{"formula": "Sn-doped BaTiO₃ perovskite (3 Sn replacing Ti per 8 f.u.)", "case": "one quasi-random cell, stress-free", "xc": "LDA", "remark": "not checked against measurements", "energy relative to 0.625 perovskite BaTiO3 + 0.375 perovskite BaSnO3 [meV per formula unit]": 0.3}